DFT results

Crystal  Case  Method  Remark  Energy of the parent bulk crystal relative to the bulk monoclinic (P21/c) phase [meV per cation]
a free-standing (101) film of 8 cation layers cut from polar orthorhombic (Pca21) HfO2  polar axis c, with 1 × (O replaced by NH) on each face per 36 Å² cell  r2SCAN+rVV10  not checked against measurements  44.8
freestanding (101)-oriented nonpolar Pbcn Hf0.5Zr0.5O2 thin film with a thickness of 5 cation layers  hkl relative to a 4.9 Å × 5.7 Å × 5.2 Å cell, alternating Hf and Zr cation planes, unpassivated  HSE06 on r2SCAN+rVV10 geometries  not checked against measurements  84.1
vacuum-separated ZrO2 (110) slab containing 6 cation planes and constructed from the tetragonal structure (space group P42/nmc)  hkl in the 3.6 × 3.6 × 5.2 Å cell setting, 2 NH3/26 Å² adsorbed on each face  HSE06 on r2SCAN+rVV10 geometries  not checked against measurements  95.3